Computed values

Crystal, Space group, Case, Functional, Remark, Result
Sn2PtS5Se, P3m1, "+1% uniaxial strain along [0001], other dimensions held", LDA, -, electron band mass 0.35 mₑ
Be4Se3S, P-43m, "-3% biaxial strain in the (111) plane, other dimensions held", PET-OMat-S (machine-learned potential), without LO-TO splitting, highest optical phonon frequency at Γ 647 1/cm